Crystal; Space group; Method; Result
hexagonal Mg2PbAs2; P63/mmc; HSE06 with spin-orbit coupling; calculated band gap 0.48 eV
C10H8B2F2; P-1; r²SCAN+D4; magnetic moment 0.00 μB per atom